Computed values

4H-SiC [P6_3mc, no. 186], phosphorus–hydrogen complex (P_C–H_i), on the quasi-cubic site of C, net spin 1 μB at charge +1 and 0 μB at charge 0, in a metastable form at charge +1 | DD-r²SCAN (remark: one charge is never the lowest (negative U)) | (0/+1) level relative to the valence band maximum 0.54 eV | (0/+1) level's depth below the conduction band minimum 2.97 eV
alpha-GeSe [Pnma], Ga on Ge's site | DD-RSH-CAM (remark: a charge may not be stable; this method missed its lab check) | (−1/0) level relative to the valence band maximum 0.49 eV
AlN (aluminum nitride), technetium replacing aluminum (Tc_Al), net spin 4 μB at charge 0 and 5 μB at charge -1, in a metastable form at charge 0 | HSE06 hybrid DFT | (−1/0) level relative to the valence band maximum 3.54 eV | (−1/0) level's depth below the conduction band minimum 2.06 eV
Al_Sn in a puckered SnSe single layer without substrate | rev-vdW-DF2 (remark: such values missed their lab check) | (0/+1) level relative to the valence band maximum 0.78 eV | (0/+1) level's depth below the conduction band minimum 0.23 eV | Fermi-level position of the +1/0 charge-state transition, with the vacuum level as zero -3.75 eV
InAl3As4 (indium aluminum arsenide) [P-43m, no. 215], cobalt replacing aluminum (Co_Al), an ordered alloy | HSE06 hybrid DFT (remark: less sure for a partly filled d or f shell; a charge may not be stable; this method missed its lab check) | (0/+1) level relative to the valence band maximum 0.01 eV | (0/+1) level's depth below the conduction band minimum 2.14 eV
GaN (gallium nitride), aluminum–hydrogen complex (Al_Ga–H_i), net spin 1 μB at charge 0 and 0 μB at charge -1 | r2SCAN meta-GGA (remark: one charge is never the lowest (negative U); the pair isn't bound at some charges; this method missed its lab check) | (−1/0) level relative to the valence band maximum 1.38 eV | (−1/0) level's depth below the conduction band minimum 0.99 eV
monoclinic HfO2 [P2_1/c, no. 14], sulfur–titanium complex (S_O–Ti_Hf), in its lowest form at each charge | DD-r²SCAN (remark: its two charges lie on unlike sites or axes; not checked against measurements) | (−1/0) level relative to the valence band maximum 4.10 eV | shift per unit pressure of the (0/-1) defect level measured from the valence band edge, E_T − E_V -29 meV/GPa | linear pressure coefficient of E_CBM − ε(0/-1) 36 meV/GPa
zircon (ZrSiO4), boron replacing oxygen (B_O) | HSE06 hybrid DFT (remark: the host's gap may be too narrow) | (−1/+1) level relative to the valence band maximum 4.66 eV | (−1/+1) level's depth below the conduction band minimum 1.80 eV | (−2/−1) level relative to the valence band maximum 5.29 eV | (−2/−1) level's depth below the conduction band minimum 1.16 eV